When unstrained ZnWO4 (P2/c) is measured, the refractive index is 2.19 (single crystal, at 633 nm).
Q: What does r2SCAN+D3(BJ) give for monoclinic zinc tungsten oxide (ε_[001] = -1.2%, uniaxial)?
A: The orientationally averaged electronic relative permittivity ε$_{r}$,∞ is 4.879 and the zero-frequency electronic refractive index (directional average) is 2.209.

Q: What does TM give for tetragonal FePb$_{2}$ intermetallic (I4/mcm, tetragonal)?
A: The V/N is 21.4 Å3/atom.

Q: What does GGA-PBEsol give for Pb5C2Ge2Sn (R3m)?
A: The V/N is 24.8 Å3/atom.

Task: estimate the r2SCAN-L result for V2WSi6 (C222).
Answer: DOS near E$_{F}$ (about ±0.2 eV) 0.445 states/eV per atom

Task: estimate the HISS result for orthorhombic Br1 F4 I3 Rb4 (Amm2, orthorhombic).
Answer: m$_{e}$* 0.90 m_e

Task: estimate the GFN1-xTB (tight binding) result for tetragonal ordered Ge$_{0.2}$Si$_{0.8}$C (I-4, tetragonal).
Answer: V/N 11.5 Å3/atom

Task: estimate the r2SCAN meta-GGA result for rhombohedral B2 Ba1 O6 Pb1 (R-3, rhombohedral) (biaxial ε$_{∥}$ = +2%, (10-10) plane).
Answer: c-axis lattice parameter 18.57 Å, density 5.467 g cm⁻³, mean nearest-neighbour (NN) spacing 1.592 Å, shortest Ba–X distance (X in the first shell) 2.720 Å, maximum first-shell Ba–neighbour separation r$_{max}$ 2.750 Å and strain component in the direction normal to (10-10) -1.700 %

Q: What does rev-vdW-DF2 give for rhombohedral hafnium(IV) selenide (R-3m, rhombohedral) (biaxial ε$_{∥}$ = +3%, (0001) plane)?
A: The V/N is 26.9 Å3/atom.

Q: What does r2SCAN meta-GGA give for tetragonal iridium germanide (Ir$_{3}$Ge) (I4/mcm, tetragonal)?
A: The bulk modulus K is 305 GPa.

Q: What does GGA-PBEsol give for monoclinic ordered SrMgPdSn$_{1.5}$Ge$_{0.5}$ (C2, monoclinic)?
A: The isotropic aggregate V$_{P}$ is 3.912 km/s, the polycrystalline transverse sound velocity is 2.014 km/s and the elastic Debye temperature θ$_{D}$ is 234.6 K.

Q: What does N12 give for tetragonal Cu1 O1 Se1 Y1 (P4/nmm, tetragonal)?
A: The elastic Debye temperature θ$_{D}$ is 342.2 K.

Task: estimate the BEEF-vdW result for cubic PdNiIn$_{2}$ intermetallic (Fm-3m, cubic).
Answer: elastic stiffness c44 45.00 GPa, Poisson's ratio ν$_{H}$ in the Hill approximation 0.373, isotropic aggregate V$_{P}$ 3.856 km/s, polycrystalline transverse sound velocity 1.737 km/s and elastic Debye temperature θ$_{D}$ 225.3 K

Task: estimate the DFT-LDA result for Mn6Zn2CN (Fm-3m).
Answer: enthalpy of formation -0.18 eV atom⁻¹

Task: estimate the GGA-PBEsol result for BaCuZnAl (R3m).
Answer: bulk modulus K 49 GPa

Task: estimate the GGA-PBEsol result for tetragonal gold copper indium telluride (AuCuIn$_{2}$Te$_{4}$) (I-4, tetragonal).
Answer: lowest ω$_{opt}$(Γ) (< 0 if imaginary) 32.91 cm-1

Task: estimate the PET-MAD-S 1.6 (machine-learned potential) result for trigonal scandium indium nitride (ScIn$_{2}$N$_{3}$) (P3m1, trigonal) (remark: without LO-TO splitting).
Answer: maximum zone-center phonon frequency (no LO-TO splitting) 611 cm-1

Task: estimate the PET-MAD-S 1.6 (machine-learned potential) result for orthorhombic WPd$_{2}$ intermetallic (Immm, orthorhombic).
Answer: enthalpy of formation -0.02 eV atom⁻¹

Q: What does r2SCAN meta-GGA give for orthorhombic niobium silicide (Nb$_{5}$Si) (Cmmm, orthorhombic)?
A: The density is 7.925 g cm⁻³, the mean nearest-neighbour (NN) spacing is 2.780 Å, the a is 4.369 Å, the unit-cell parameter b is 13.58 Å, the c-axis lattice parameter is 3.480 Å and the average nearest-neighbor distance at the 14-coordinate Si site is 2.977 Å.

Task: estimate the WC result for tetragonal BaMgIn$_{3}$ intermetallic (I4mm, tetragonal).
Answer: enthalpy of formation -0.38 eV atom⁻¹

Q: What does DSH give for trigonal ordered Cd$_{0.5}$Hg$_{0.5}$BeTe$_{2}$ (P3m1, trigonal)?
A: The calculated direct band gap is 1.645 eV.

Task: estimate the r2SCAN meta-GGA result for hexagonal lanthanum ruthenium boride (LaRu$_{3}$B$_{2}$) (P6/mmm, hexagonal).
Answer: c-axis resistivity scaling figure of merit (ρ$_{0λ}$) 8.863 10⁻¹⁶ Ω m²

Experiment gives MgGeO3 (phase not stated) a formation enthalpy of -1208.3 kJ/mol (298 K).
Task: estimate the MS0 result for post-perovskite magnesium metagermanate (Cmcm, orthorhombic).
Answer: enthalpy of formation -2.18 eV atom⁻¹

Q: What does GGA-PBEsol give for orthorhombic Zr$_{2}$AuGa intermetallic (Pmmm, orthorhombic)?
A: The DOS near E$_{F}$ (about ±0.2 eV) is 0.856 states/eV per atom, the mean magnitude of the group velocity on the Fermi surface is 3.772 10⁵ m/s, the Voigt–Reuss–Hill shear modulus is 43.08 GPa, the E$_{VRH}$ is 116.5 GPa, the Drude plasma energy ħω_p averaged over directions is 4.941 eV and the direction-averaged resistivity scaling figure of merit (ρ$_{0λ}$) is 9.656 10⁻¹⁶ Ω m².

Task: estimate the r2SCAN+D3(BJ) result for tetragonal copper thallium iodide (CuTlI$_{4}$) (I-4, tetragonal).
Answer: calculated band gap 0.58 eV